{"compound": "Li3AlF6", "space_group": "C2/m", "method": "r2SCAN meta-GGA", "density [g/cm³]": 2.71, "energy above competing phases [meV/atom]": 63, "cohesive energy [eV/atom]": 4.77}
{"compound": "In2TcTi2Li", "space_group": "P4/mmm, #123", "method": "linear response in PBEsol", "electron-phonon coupling λ": 0.61}
{"compound": "NaMgAlCN2F4", "space_group": "Pnma, #62", "method": "r2SCAN meta-GGA", "volume [Å³ per atom]": 11.5}
{"compound": "BeZnTe2", "space_group": "I-42d, #122", "method": "r2SCAN meta-GGA", "mean electron mass [electron masses]": 0.38}
{"compound": "SnZrRb2Te4", "space_group": "Ama2, #40", "method": "r²SCAN+rVV10", "energy above competing phases [meV/atom]": 39}
{"compound": "La2CF", "space_group": "I41/amd, #141", "method": "r2SCAN meta-GGA", "net moment [μB per atom]": 0.00}
{"compound": "SnTlF3", "space_group": "Amm2, #38", "method": "the Bethe-Salpeter equation (on r²SCAN's bands)", "binding energy of the lowest singlet exciton by the Bethe-Salpeter equation [eV]": 0.471, "height of the first bright exciton above the lowest singlet [meV]": 0.000, "total oscillator strength of the first bright exciton [per nm³]": 0.18, "best-polarised oscillator strength of the first bright exciton [per nm³]": 0.6}
{"compound": "MoCaB4", "space_group": "P6/mmm, #191", "method": "r²SCAN, for the best-conducting or the mean polarisation", "energy of the lowest plasmon for the best-conducting or the mean polarisation [eV]": 6.00}
{"compound": "Na3TbCd2Pb2", "space_group": "Fmm2", "method": "r2SCAN meta-GGA", "remark": "4f moments left out", "net moment [μB per atom]": 0.00}
{"compound": "SnCdSiS4", "space_group": "I-4, #82", "method": "r²SCAN+rVV10", "volume [Å³ per atom]": 22.6}
{"compound": "CuCs2HCl6", "space_group": "I4/mmm, #139", "method": "r²SCANh", "calculated least direct gap [eV]": 1.74, "density [g/cm³]": 3.28}
{"compound": "Sn4Pd", "space_group": "Ccce, #68", "method": "r2SCAN meta-GGA", "net moment [μB per atom]": 0.00}